1. Sc(CN2)F (space group #15): HSE06, of the electrons alone, at long wavelengths birefringence 0.638, refractive index 1.820
2. CuAuH2S2 (space group #13): r2SCAN, of the electrons alone birefringence 0.528, refractive index 2.395